DFT results

When a neutral Ca-site vacancy (V_Ca) in tetragonal CaIr2Ge2 (space group I4/mmm, no. 139) (supercell of 25 atoms) is calculated with DFT (r2SCAN), the density of states within about 0.4 eV of the Fermi level is 0.318 states/eV per atom.
When tetragonal V5MnSi2 (space group P-4m2, no. 115) is calculated with hybrid DFT (HSE06) (remark: doubtful: the average over energy may be far from the value at the Fermi level itself, and can even change the other way), the density of states within about 0.4 eV of the Fermi level is 0.444 states/eV per atom.